Simulation summary

According to r²SCAN, Co4GeB (space group Pnma, orthorhombic) has a volume of 10 Å³ per atom.
At the r2SCAN+rVV10 level, RaTe3 (space group P-42_1m, tetragonal) shows a volume of 37 Å³ per atom.
According to r2SCAN+rVV10, ScInSe2 (space group R-3m, rhombohedral) has a volume of 25 Å³ per atom.
According to r2SCAN+rVV10, InGaS2 (space group P6_3mc, hexagonal) has a volume of 24 Å³ per atom.
At the HSE06 level, Ba2MgH2O2 (space group I4/mmm, tetragonal) shows a volume of 17 Å³ per atom.
At the r²SCAN level, MAX-phase niobium gallium carbide shows a volume of 14 Å³ per atom.
At the r²SCAN level, Rb3Bi4O12 (space group Im-3m) shows a volume of 16 Å³ per atom.
At the SCAN level, Sc2RuAl (space group P4/mmm, tetragonal) shows a volume of 18 Å³ per atom.
At the r²SCAN level, Co3Cu2Al9 (space group P6_3/mmc, hexagonal) shows a volume of 14 Å³ per atom.
According to r2SCAN+rVV10, K5(O2)Br3 (space group C2/m, monoclinic) has a volume of 30 Å³ per atom.
At the r²SCAN level, GeO (germanium(II) oxide) (space group R3, rhombohedral) shows a volume of 15 Å³ per atom.
According to r2SCAN+rVV10, SnGe3Te4 (space group R3m) has a volume of 29 Å³ per atom.